Computed values

Calculations on F-adsorbed Ag(100) (θ = 6.0 F/nm², initially adsorbate-free surface) (1.33 nm² cell) with r²SCAN+rVV10 yield a mean net atomic charge (Bader) of added F with 4 Ag neighbors of -0.71 e and a mean bonded F-Ag interatomic distance, added F attached to 4 Ag of 2.372 Å.